Simulation summary

SnP4F2 (Pm); optB86b-vdW; volume: 18.9 Å^3/atom
LaPd₂P₂ (I4/mmm); r2SCAN meta-GGA; magnetization M: 0.00 μB per atom